* Al$_{2}$CoPt$_{2}$MnTi$_{2}$ (P-4m2): hybrid DFT (HSE06) net magnetic moment μ 0.25 Bohr magnetons per atom
* Fe$_{9}$PdPt$_{2}$ (P4/mmm), -1% uniaxial deformation along [001]: DFT (PBEsol) net magnetic moment μ 2.07 Bohr magnetons per atom